Calculated properties

PBEsol + Boltzmann transport with a constant mean free path predicts that CaCu2Sn2 [C2/m] (r2SCAN structure, axes b < c < a) (remark: the same calculation in r2SCAN missed its lab check) has an ordinary R$_H$ at 295 K (low-field limit, directional average, negative if electron-like) of 2.27 ×10⁻¹⁰ m³/C. HSE06 + Boltzmann transport with a constant mean free path gives CaNi2Zn3 [P6/mmm] (r2SCAN structure) (remark: the same calculation in r2SCAN missed its lab check; may not be converged; so anisotropic that a polycrystal's value can lie far from the mean) an ordinary R$_H$ at 295 K (H ∥ a, low-field limit, negative if electron-like) of 0.841 ×10⁻¹⁰ m³/C, a normal Hall coefficient at 295 K in a weak magnetic field parallel to c (negative for n-type conduction) of 0.267 ×10⁻¹⁰ m³/C and an ordinary R$_H$ at 295 K (low-field limit, directional average, negative if electron-like) of 0.650 ×10⁻¹⁰ m³/C.